Simulation summary

Task: estimate the r²SCAN+U result for BaLa3Mn4O10 (space group Cc, #9).
Answer: electrons per atom (filled shells, Mn 3d) 5.1, band centre from the valence band top (filled shells, Mn 3d) -3.65 eV, electrons per atom (filled shells, O 2p) 5.0 and band centre from the valence band top (filled shells, O 2p) -3.95 eV

Task: estimate the r²SCAN result for Y6In2N (space group Fm-3m).
Answer: reflectance (450 nm) 49 %, reflectance (550 nm) 48 %, reflectance (633 nm) 57 % and reflectance (650 nm) 58 %

Task: estimate the r²SCAN result for Ca2InSi2 (space group P4/mbm).
Answer: unscreened plasma energy of free electrons 3.81 eV, least unscreened plasma energy over polarisations 3.03 eV, lowest plasmon 13.05 eV, sunlight absorbed by an opaque piece 48 %, daylight through a 10 nm film 25 % and width of hyperbolic range 0.00 eV

Task: estimate the r²SCAN result for CePtAl5 (space group P4/mmm).
Answer: colour CIELAB (L*) 78, colour CIELAB (a*) 3, colour CIELAB (b*) 4 and colour CIELAB (C*) 5

Q: What does HSE06 give for CsKNbCl6 (space group P-31c)?
A: The theoretical least direct gap is 1.66 eV.

Q: What does r²SCAN give for MnNb2Rh9 (space group P4/mmm, #123)?
A: The quadrupole coupling size (Mn) is 2.35 MHz and the highest NQR line (Mn) is 0.706 MHz.

Q: What does r²SCAN give for Ca2Rh3As4 (space group Fmmm)?
A: The states at the Fermi level is 0.50 per eV per atom.

Q: What does HSE06 give for Cs2Ga2Sb2O7 (space group P-3m1)?
A: The theoretical band gap is 4.66 eV.

Q: What does HSE06 give for AlCoGd3S7 (space group P6_3, #173)?
A: The theoretical band gap is 2.28 eV.

Task: estimate the r²SCAN+rVV10 shifted to the HSE06 gap result for CsEr5S8 (space group C2/m).
Answer: refractive index at long wavelengths 2.28, electronic permittivity 5.20, refractive index at 589 nm 2.40, birefringence at long wavelengths 0.091, birefringence at 589 nm 0.114 and Abbe number 14

Q: What does r²SCAN give for Fe4LaSi (space group Cmmm, #65)?
A: The shear modulus is 62.2 GPa, the Young's modulus is 157 GPa, the Poisson ratio is 0.26, the density is 6.95 g/cm³, the hydrostatic bulk modulus is 109 GPa and the universal anisotropy index is 0.24.

Task: estimate the r²SCAN+rVV10 result for BaHfSb2 (space group R-3m, #166).
Answer: interband ε2 (0.5 eV) 3.3, interband ε2 (0.75 eV) 8.5, interband ε2 (1 eV) 19, interband ε2 (1.25 eV) 20, interband ε2 (1.5 eV) 17 and interband ε2 (2 eV) 10

Q: What does r²SCAN give for Mg8RhZn2 (space group C2/m)?
A: The mean Bader charge (Mg) is 1.39 e, the mean Bader charge (Rh) is -5.07 e and the mean Bader charge (Zn) is -3.05 e.

Q: What does r²SCAN shifted to the HSE06 gap with spin–orbit coupling give for BiCa2O6Sb (space group R3, #146)?
A: The refractive index at long wavelengths is 2.10, the electronic permittivity is 4.42, the refractive index at 589 nm is 2.19, the birefringence at long wavelengths is 0.030, the birefringence at 589 nm is 0.025 and the Abbe number is 16.

Task: estimate the r²SCAN+rVV10 result for Ba3Mg2Bi4 (space group C2/m).
Answer: field gradient Vzz (Mg) -0.37 ×10²¹ V/m², field gradient's asymmetry (Mg) 0.49, quadrupole coupling size (Mg) 1.79 MHz and highest NQR line (Mg) 0.515 MHz

Task: estimate the r²SCAN result for Hf15O32Si (space group P1, #1).
Answer: mean Bader charge (Hf) 2.73 e, mean Bader charge (Si) 3.28 e and mean Bader charge (O) -1.38 e

Q: What does GW (G0W0 from r²SCAN) give for Na3LiP2O7 (space group C2221)?
A: The theoretical least direct gap is 9.06 eV, the quasiparticle weight at valence top is 0.82 and the quasiparticle weight at conduction bottom is 0.88.

Q: What does r²SCAN give for Mg3Ni2Tb2 (space group Cmmm, #65)?
A: The states at the Fermi level is 0.63 per eV per atom.

Q: What does r²SCAN give for Ag2GaAlO4 (space group P-3m1)?
A: The field gradient Vzz (Al) is 1.31 ×10²¹ V/m², the field gradient's asymmetry (Al) is 0.00, the quadrupole coupling size (Al) is 4.64 MHz and the highest NQR line (Al) is 1.39 MHz.

Task: estimate the r²SCAN result for F4SrZn (space group P2_1/c, #14).
Answer: quadrupole coupling size (Zn) 3.11 MHz and highest NQR line (Zn) 0.829 MHz

Q: What does r²SCAN shifted to the HSE06 gap give for Ca5N4Pu (space group C2/m, #12)?
A: The refractive index at long wavelengths is 2.93, the electronic permittivity is 8.56, the refractive index at 589 nm is 2.61, the birefringence at long wavelengths is 0.473, the birefringence at 589 nm is 0.678 and the onset of direct absorption at 1 per μm is 1.03 eV.

Q: What does r²SCAN give for GaNaS3 (space group P2_1, #4)?
A: The nearest neighbours (S–S) is 2.06 Å, the nearest neighbours (Ga–S) is 2.25 Å and the nearest neighbours (Na–S) is 2.77 Å.

Task: estimate the r²SCAN result for Bi2GeO5 (space group Pnma, #62).
Answer: distance to the next valence band 0.00 eV

Task: estimate the r²SCAN result for Rh4ScSn3 (space group I4/mmm, #139).
Answer: theoretical band gap with spin-orbit coupling 0.00 eV

Q: What does r²SCAN give for PtRhZn2 (space group Fm-3m, #225)?
A: The colour CIELAB (L*) is 79, the colour CIELAB (a*) is -2, the colour CIELAB (b*) is 8 and the colour CIELAB (C*) is 8.

Q: What does r²SCAN give for CGaTi2V (space group P4/mmm, #123)?
A: The absorption of a small sphere in water (400 to 700 nm) is 11 μm²/μm³ and the absorption of a small sphere in water (700 to 1350 nm) is 4.0 μm²/μm³.

Q: What does r²SCAN give for GeRh5Sc2 (space group Pbam, #55)?
A: The resistivity times mean free path along worst axis is 26.2 ×10⁻¹⁶ Ω m².

Q: What does r²SCAN give for CCoInMn2 (space group P4/mmm, #123)?
A: The mean Bader charge (Mn) is 0.74 e, the mean Bader charge (Co) is 0.18 e, the mean Bader charge (In) is -0.16 e and the mean Bader charge (C) is -1.51 e.

Q: What does HSE06 give for Br7Pu2Tl2 (space group Cmmm, #65)?
A: The theoretical gap of one spin is 4.18 eV.

Task: estimate the r²SCAN result for Pd9ScZn2 (space group P4/mmm, #123).
Answer: permittivity at 633 nm (ε1) 4.6 and permittivity at 633 nm (ε2) 22

Task: estimate the r²SCAN result for Nb2CrFe (space group Fm-3m).
Answer: reflectance (450 nm) 61 %, reflectance (550 nm) 65 %, reflectance (633 nm) 68 % and reflectance (650 nm) 69 %

Q: What does r²SCAN+rVV10 give for CuRb3Te2 (space group R-3c, #167)?
A: The electron mass (in the ab plane) is 0.39 m_e and the electron mass (along c) is 0.28 m_e.